DFT results

| compound | symmetry | system | theory | remark | result | measured |
|---|---|---|---|---|---|---|
| orthorhombic TaZn2N3 | Imm2 | temperature: 300 | Boltzmann equation in r2SCAN | - | mean phonon thermal conductivity at room temperature calculated with the r2SCAN functional 38.2 W/m·K; 300 K lattice thermal conductivity (LTC) in the lowest-κ direction from r2SCAN Boltzmann transport calculations 31.15 W/m·K; max/min LTC anisotropy at room temperature (DFT-r2SCAN + BTE) 1.58; mean ratio of phonon line width to phonon frequency at room temperature (DFT-BTE, r2SCAN) 0.58 %; ratio of coherence conductivity κc to total lattice thermal conductivity κL at room temperature (BTE with the r2SCAN functional) 0.32 % | - |
| cubic WBe3N4 | P-43m | temperature: 300 | Boltzmann equation in r2SCAN | - | mean phonon thermal conductivity at room temperature calculated with the r2SCAN functional 54.4 W/m·K; 300 K lattice thermal conductivity (LTC) in the lowest-κ direction from r2SCAN Boltzmann transport calculations 54.41 W/m·K; max/min LTC anisotropy at room temperature (DFT-r2SCAN + BTE) 1.00; mean ratio of phonon line width to phonon frequency at room temperature (DFT-BTE, r2SCAN) 0.43 %; ratio of coherence conductivity κc to total lattice thermal conductivity κL at room temperature (BTE with the r2SCAN functional) 0.64 % | - |
| tetragonal Al4GeAs2Se | I-4 | temperature: 300 | Boltzmann equation in r2SCAN | - | mean phonon thermal conductivity at room temperature calculated with the r2SCAN functional 35.6 W/m·K; 300 K lattice thermal conductivity (LTC) in the lowest-κ direction from r2SCAN Boltzmann transport calculations 34.87 W/m·K; max/min LTC anisotropy at room temperature (DFT-r2SCAN + BTE) 1.03; mean ratio of phonon line width to phonon frequency at room temperature (DFT-BTE, r2SCAN) 0.51 %; ratio of coherence conductivity κc to total lattice thermal conductivity κL at room temperature (BTE with the r2SCAN functional) 0.43 % | - |
| orthorhombic SnGa2ZnN4 | Pmn21 | temperature: 300 | Boltzmann equation in r2SCAN | - | mean phonon thermal conductivity at room temperature calculated with the r2SCAN functional 66.9 W/m·K; 300 K lattice thermal conductivity (LTC) in the lowest-κ direction from r2SCAN Boltzmann transport calculations 62.37 W/m·K; max/min LTC anisotropy at room temperature (DFT-r2SCAN + BTE) 1.13; mean ratio of phonon line width to phonon frequency at room temperature (DFT-BTE, r2SCAN) 0.33 %; ratio of coherence conductivity κc to total lattice thermal conductivity κL at room temperature (BTE with the r2SCAN functional) 0.22 % | - |
| trigonal NiK2F6 | P-3m1 | temperature: 300 | Boltzmann equation in r2SCAN | - | mean phonon thermal conductivity at room temperature calculated with the r2SCAN functional 0.93 W/m·K; 300 K lattice thermal conductivity (LTC) in the lowest-κ direction from r2SCAN Boltzmann transport calculations 0.77 W/m·K; max/min LTC anisotropy at room temperature (DFT-r2SCAN + BTE) 1.31; mean ratio of phonon line width to phonon frequency at room temperature (DFT-BTE, r2SCAN) 7.80 %; ratio of coherence conductivity κc to total lattice thermal conductivity κL at room temperature (BTE with the r2SCAN functional) 27.00 % | - |
| orthorhombic BeB2C2 | Pmmn | temperature: 300 | Boltzmann equation in r2SCAN | - | mean phonon thermal conductivity at room temperature calculated with the r2SCAN functional 121.8 W/m·K; 300 K lattice thermal conductivity (LTC) in the lowest-κ direction from r2SCAN Boltzmann transport calculations 41.57 W/m·K; max/min LTC anisotropy at room temperature (DFT-r2SCAN + BTE) 3.91; mean ratio of phonon line width to phonon frequency at room temperature (DFT-BTE, r2SCAN) 0.43 %; ratio of coherence conductivity κc to total lattice thermal conductivity κL at room temperature (BTE with the r2SCAN functional) 0.50 % | - |
| MgO | - | temperature: 300 | Boltzmann equation in r2SCAN | - | mean phonon thermal conductivity at room temperature calculated with the r2SCAN functional 58.2 W/m·K; 300 K lattice thermal conductivity (LTC) in the lowest-κ direction from r2SCAN Boltzmann transport calculations 58.23 W/m·K; max/min LTC anisotropy at room temperature (DFT-r2SCAN + BTE) 1.00; mean ratio of phonon line width to phonon frequency at room temperature (DFT-BTE, r2SCAN) 0.72 %; ratio of coherence conductivity κc to total lattice thermal conductivity κL at room temperature (BTE with the r2SCAN functional) 0.40 % | thermal conductivity = 42 W/(m K) (ceramic, 293 K, commercial material) |
| tetragonal Sn2Au2TiCa | I-42d | temperature: 300 | Boltzmann equation in r2SCAN | - | mean phonon thermal conductivity at room temperature calculated with the r2SCAN functional 4.73 W/m·K; 300 K lattice thermal conductivity (LTC) in the lowest-κ direction from r2SCAN Boltzmann transport calculations 4.69 W/m·K; max/min LTC anisotropy at room temperature (DFT-r2SCAN + BTE) 1.02; mean ratio of phonon line width to phonon frequency at room temperature (DFT-BTE, r2SCAN) 0.90 %; ratio of coherence conductivity κc to total lattice thermal conductivity κL at room temperature (BTE with the r2SCAN functional) 3.00 % | - |
| ScAlO3 | R3m | temperature: 300 | Boltzmann equation in r2SCAN | - | mean phonon thermal conductivity at room temperature calculated with the r2SCAN functional 21.4 W/m·K; 300 K lattice thermal conductivity (LTC) in the lowest-κ direction from r2SCAN Boltzmann transport calculations 18.57 W/m·K; max/min LTC anisotropy at room temperature (DFT-r2SCAN + BTE) 1.22; mean ratio of phonon line width to phonon frequency at room temperature (DFT-BTE, r2SCAN) 1.60 %; ratio of coherence conductivity κc to total lattice thermal conductivity κL at room temperature (BTE with the r2SCAN functional) 1.00 % | - |
| tetragonal AlOs4TaTiSi | P4/mmm | temperature: 300 | Boltzmann equation in r2SCAN | without scattering by electrons | mean phonon thermal conductivity at room temperature calculated with the r2SCAN functional 18.6 W/m·K; 300 K lattice thermal conductivity (LTC) in the lowest-κ direction from r2SCAN Boltzmann transport calculations 17.74 W/m·K; max/min LTC anisotropy at room temperature (DFT-r2SCAN + BTE) 1.07 | - |
| tetragonal ScYH2O2 | I-42d | temperature: 300 | Boltzmann equation in r2SCAN | - | mean phonon thermal conductivity at room temperature calculated with the r2SCAN functional 11.7 W/m·K; 300 K lattice thermal conductivity (LTC) in the lowest-κ direction from r2SCAN Boltzmann transport calculations 11.31 W/m·K; max/min LTC anisotropy at room temperature (DFT-r2SCAN + BTE) 1.09; mean ratio of phonon line width to phonon frequency at room temperature (DFT-BTE, r2SCAN) 1.93 %; ratio of coherence conductivity κc to total lattice thermal conductivity κL at room temperature (BTE with the r2SCAN functional) 3.46 % | - |
| tetragonal BeLi2GeS4 | I-4 | temperature: 300 | Boltzmann equation in r2SCAN | - | mean phonon thermal conductivity at room temperature calculated with the r2SCAN functional 14.6 W/m·K; 300 K lattice thermal conductivity (LTC) in the lowest-κ direction from r2SCAN Boltzmann transport calculations 13.43 W/m·K; max/min LTC anisotropy at room temperature (DFT-r2SCAN + BTE) 1.27; mean ratio of phonon line width to phonon frequency at room temperature (DFT-BTE, r2SCAN) 0.85 %; ratio of coherence conductivity κc to total lattice thermal conductivity κL at room temperature (BTE with the r2SCAN functional) 0.74 % | - |